DFT results

[r2SCAN] Al2Ir3Ta (space group P4/mmm), (001)-oriented surface: surface energy γ = 2.81 J/m²
[r2SCAN] GeNbZr (space group Pnma), (102)-oriented surface: surface energy γ = 2.26 J/m²